DFT results

We ran r2SCAN+rVV10 on the etch step (*NH)(*O)SiF2 + HF(g) + H2O(g) → (*NH)SiF3 + *OH + H2O(g) (HF breaking the Si-O back bond, with H2O as the proton's relay; once the site has reacted with 1 HF) on amorphous Si2N2O with surface concentrations [NH2] = 1.7 nm⁻², [OH] = 3.4 nm⁻² and [NH] = 3.4 nm⁻² (reacting Si with initial Si–F 1.58, 1.60 Å, Si–O 1.62 Å and Si–N 1.68 Å, 1.62 Å bond cleaved, 1.18 nm² supercell) (remark: not checked against measurements; a better way to the gas may need less; its edge-sharing tetrahedra may be unusually reactive; one patch of a glass that a learned potential made; one site of one small amorphous model; the surface is metastable, as it has a lower form) and found that its desorption energy of the gas-phase product is 0.60 eV.